DFT results

Task: estimate the r2SCAN on r2SCAN+rVV10 geometries result for the adsorbed product of the step WF5* → WF4* + F* (earlier: WF6 dissociates at its bond to F) on bare (110)-oriented molybdenum surface (areal coverage of 0.89 per square nanometer) (remark: the product may have lower forms).
Answer: work function after adsorption 4.84 eV

Task: estimate the r2SCAN on r2SCAN+rVV10 geometries result for the adsorbed product of the step Ti(NMe2)3* → Ti(NMe2)2* + NMe2* (earlier: Ti(NMe2)4 dissociates at its bond to NMe2) on bare (0001)-oriented ruthenium surface (areal coverage of 0.99 per square nanometer) (remark: the product may have lower forms).
Answer: work function after adsorption 3.20 eV